Within HSE06 on r2SCAN geometries, Si-site Pt impurity at the 90-degree Shockley partial dislocation in silicon (Fd-3m) (Burgers vector 1/6⟨112⟩, line along ⟨110⟩, glide plane (111), core structure: glide set, with the single-period reconstruction, one defect per 15.4 Å of line) (remark: the same calculation in r2SCAN missed its lab check) is found to have a segregation energy to the dislocation with E$_F$ at VBM + 0.1 eV, sign chosen so that positive means attraction of 1.41 eV and a segregation energy to the dislocation with E$_F$ at VBM + 0.98 eV, sign chosen so that positive means attraction of 1.66 eV. Within r²SCAN, Ni_Ga at the As core of the 30° Shockley partial dislocation in gallium arsenide (F-43m) (Burgers vector 1/6⟨112⟩, line along ⟨110⟩, glide plane (111), core structure: glide set, with its core atoms paired along the line, one defect per 16.0 Å of line) (remark: this method missed its lab check in Si; includes the potential of a charged line, which depends on the cell) is found to have a binding energy to the dislocation in charge state -1 (positive = attractive) of 0.61 eV. Within r²SCAN, interstitial Zn at the P core of the 30° Shockley partial in GaP (F-43m) (Burgers vector 1/6⟨112⟩, line along ⟨110⟩, glide plane (111), core structure: glide set, with its core atoms paired along the line, one defect per 15.4 Å of line) (remark: this method missed its lab check in Si) is found to have a binding energy to the dislocation (positive = attractive) for a mid-gap Fermi level, charge state 0 at the core and +2 in the bulk of 2.75 eV and a binding energy to the dislocation in charge state 0 (positive = attractive) of 2.81 eV. Within r²SCAN, Cl_C at the C core of the basal-plane 90° Shockley partial dislocation in silicon carbide (P6$_3$mc) (4H polytype, Burgers vector 1/3⟨1-100⟩, line along ⟨11-20⟩, glide plane (0001), core structure: glide set, with the double-period reconstruction, one defect per 12.3 Å of line) (remark: this method missed its lab check in Si) is found to have a binding energy to the dislocation (positive = attractive) for a mid-gap Fermi level, charge state +1 at the core and +3 in the bulk of 3.05 eV, a binding energy to the dislocation in charge state +2 (positive = attractive) of 2.82 eV, a binding energy to the dislocation in charge state +1 (positive = attractive) of 3.62 eV, a binding energy to the dislocation in charge state 0 (positive = attractive) of 3.93 eV and a binding energy to the dislocation in charge state -1 (positive = attractive) of 4.30 eV. Within HSE06 on r2SCAN geometries, the aluminum vacancy at a perfect basal screw dislocation in aluminum nitride (P6$_3$mc) (Burgers vector 1/3⟨11-20⟩, line along ⟨11-20⟩, core structure: shuffle set, in the middle of a six-membered ring, one defect per 12.4 Å of line) (remark: the same calculation in r2SCAN missed its lab check in Si; the core shifts or is rebuilt, so it depends on the defects' spacing) is found to have a binding energy to the dislocation (positive = attractive) for a mid-gap Fermi level, charge state -1 at the core and -3 in the bulk of 3.00 eV, a binding energy to the dislocation in charge state +1 (positive = attractive) of 3.70 eV, a binding energy to the dislocation in charge state 0 (positive = attractive) of 3.47 eV, a binding energy to the dislocation in charge state -1 (positive = attractive) of 3.47 eV and a binding energy to the dislocation in charge state -3 (positive = attractive) of 2.22 eV. Within HSE06 on r2SCAN geometries, O_i at the 90° Shockley partial in germanium (Fd-3m) (Burgers vector 1/6⟨112⟩, line along ⟨110⟩, glide plane (111), core structure: glide set, with the single-period reconstruction, one defect per 16.1 Å of line) (remark: the same calculation in r2SCAN missed its lab check in Si; an electronic state is unsure) is found to have a binding energy to the dislocation in charge state 0 (positive = attractive) of 0.91 eV. Os_Mo at a ⟨100⟩-type edge dislocation in molybdenum (Im-3m) (Burgers vector b = ⟨100⟩, ξ = ⟨011⟩, glide on (011), linear defect density of 1 per 8.9 Å) was studied in RPBE on PBEsol geometries (remark: the same calculation in r2SCAN missed its lab check in other metals), where its defect–dislocation binding energy, positive for attraction equals 1.04 eV. Sn on C's site at the Lomer edge dislocation in C (Fd-3m) (Burgers vector 1/2⟨110⟩, line along ⟨110⟩, glide plane (001), core structure: 5/7 ring, one defect per 10.1 Å of line) was studied in HSE06 on r2SCAN geometries (remark: the same calculation in r2SCAN missed its lab check in Si; the crystal between the cell's cores is strongly sheared), where its segregation energy to the dislocation with E$_F$ at VBM + 0.03 eV, sign chosen so that positive means attraction equals 8.79 eV and its segregation energy to the dislocation with E$_F$ at VBM + 4.49 eV, sign chosen so that positive means attraction equals 8.79 eV.